Calculated properties

Within DD-r²SCANH with spin-orbit coupling, Zn3BeS4 (space group R3m) is found to have an excess of the least direct gap over the band gap by DD-r2SCANH of 0.00 eV.
LiAgF4 (space group Cmc21) was studied in DD-r²SCANH with spin-orbit coupling, where its excess of the least direct gap over the band gap by DD-r2SCANH equals 0.18 eV.
Within DD-r²SCANH with spin-orbit coupling, Ba2MgH6 (space group P-3m1) is found to have an excess of the least direct gap over the band gap by DD-r2SCANH of 0.10 eV.
Within DD-r²SCANH, Al3O4(OH) (space group C2) is found to have an excess of the least direct gap over the band gap by DD-r2SCANH of 0.00 eV.
beta-TaON (space group P21/c) was studied in DD-r²SCANH with spin-orbit coupling, where its excess of the least direct gap over the band gap by DD-r2SCANH equals 0.22 eV.
Within DD-r²SCANH with spin-orbit coupling, TlLuW2O8 (space group C2/c) is found to have an excess of the least direct gap over the band gap by DD-r2SCANH of 0.09 eV.
Hg3CdIn3Ga3Sn4P14 (space group C2) was studied in DD-r²SCANH with spin-orbit coupling, where its excess of the least direct gap over the band gap by DD-r2SCANH equals 0.00 eV.
Zr(TeO3)2 (space group P21/c) was studied in DD-r²SCANH with spin-orbit coupling, where its excess of the least direct gap over the band gap by DD-r2SCANH equals 0.27 eV.
Cd3Te2S (space group P3m1) was studied in DD-r²SCANH with spin-orbit coupling, where its excess of the least direct gap over the band gap by DD-r2SCANH equals 0.00 eV.
Within DD-r²SCANH with spin-orbit coupling, Tl2CuVSe4 (space group C2) is found to have an excess of the least direct gap over the band gap by DD-r2SCANH of 0.35 eV.
Within DD-r²SCANH with spin-orbit coupling, RbCuHfS3 (space group Cmcm) is found to have an excess of the least direct gap over the band gap by DD-r2SCANH of 0.00 eV.
mercury(II) molybdate (space group C2/c) was studied in DD-r²SCANH with spin-orbit coupling, where its excess of the least direct gap over the band gap by DD-r2SCANH equals 0.27 eV.
Within DD-r²SCANH with spin-orbit coupling, PbZrO3 (space group R-3) is found to have an excess of the least direct gap over the band gap by DD-r2SCANH of 0.45 eV.
Within DD-r²SCANH, Be2TiO4 (space group R-3) is found to have an excess of the least direct gap over the band gap by DD-r2SCANH of 0.04 eV.
Ca2CuAlAs2Se (space group P2/m) was studied in DD-r²SCANH with spin-orbit coupling, where its excess of the least direct gap over the band gap by DD-r2SCANH equals 0.00 eV.
LaTiClF6 (space group P63/mmc) was studied in DD-r²SCANH with spin-orbit coupling, where its excess of the least direct gap over the band gap by DD-r2SCANH equals 0.05 eV.
Within DD-r²SCANH with spin-orbit coupling, ZnGaAsTe (space group Pmn21) is found to have an excess of the least direct gap over the band gap by DD-r2SCANH of 0.00 eV.
Ag3Al5S9 (space group P21) was studied in DD-r²SCANH with spin-orbit coupling, where its excess of the least direct gap over the band gap by DD-r2SCANH equals 0.00 eV.
Rb2CaCdF6 (space group I4/m) was studied in DD-r²SCANH with spin-orbit coupling, where its excess of the least direct gap over the band gap by DD-r2SCANH equals 0.40 eV.
LiWAsO6 (space group P42nm) was studied in DD-r²SCANH with spin-orbit coupling, where its excess of the least direct gap over the band gap by DD-r2SCANH equals 0.15 eV.
Within DD-r²SCANH with spin-orbit coupling, barium hexafluorotitanate (space group R-3m) is found to have an excess of the least direct gap over the band gap by DD-r2SCANH of 0.13 eV.
GaAlSb2 (space group P-4m2) was studied in DD-r²SCANH with spin-orbit coupling, where its excess of the least direct gap over the band gap by DD-r2SCANH equals 0.00 eV.
CaBiMgTaO6 (space group P21) was studied in DD-r²SCANH with spin-orbit coupling, where its excess of the least direct gap over the band gap by DD-r2SCANH equals 0.04 eV.
Within DD-r²SCANH with spin-orbit coupling, ZnAl4As4Te (space group I-4) is found to have an excess of the least direct gap over the band gap by DD-r2SCANH of 0.46 eV.
Within DD-r²SCANH with spin-orbit coupling, KAcN2H2 (space group R-3m) is found to have an excess of the least direct gap over the band gap by DD-r2SCANH of 0.10 eV.
Within DD-r²SCANH with spin-orbit coupling, Mg2SbN3 (space group C2/c) is found to have an excess of the least direct gap over the band gap by DD-r2SCANH of 0.03 eV.
Within DD-r²SCANH with spin-orbit coupling, Li9Cu7Te8 (space group F-43m) is found to have an excess of the least direct gap over the band gap by DD-r2SCANH of 0.00 eV.
AsSe2 (space group C2) was studied in DD-r²SCANH with spin-orbit coupling, where its excess of the least direct gap over the band gap by DD-r2SCANH equals 0.11 eV.
Within DD-r²SCANH, calcium ferrite-type CaAl2O4 (space group Pnma) is found to have an excess of the least direct gap over the band gap by DD-r2SCANH of 0.00 eV.
Cu2Cd2Zn5GeS10 (space group Pmm2) was studied in DD-r²SCANH with spin-orbit coupling, where its excess of the least direct gap over the band gap by DD-r2SCANH equals 0.00 eV.
Ba3SrZr2Nb2O12 (space group P-3) was studied in DD-r²SCANH with spin-orbit coupling, where its excess of the least direct gap over the band gap by DD-r2SCANH equals 0.34 eV.
Tl4TiO4 (space group I-4) was studied in DD-r²SCANH with spin-orbit coupling, where its excess of the least direct gap over the band gap by DD-r2SCANH equals 0.22 eV.